First-principles data

Task: estimate the DFT-HSE06 result for a $\mathrm{Va_{O}}$-$\mathrm{Va_{Sn}}$ pair in rutile SnO$_2$ (remark: the host may rearrange around v_O–v_Sn(+1); v_O–v_Sn can rearrange into a lower defect).
Answer: net spin magnetic moment m$_s$ at defect charge +1 1 μ_B

Q: What does r2SCAN with HSE06 band edges give for Al on Be's site in Zn4BeS5 [I-4m2] (in the growth that favours it most) (remark: further charges may be stable)?
A: The E$_{form}$ at the VBM (q = +1) is -2.10 eV and the E$_{form}$ at the VBM (q = -1) is 4.96 eV.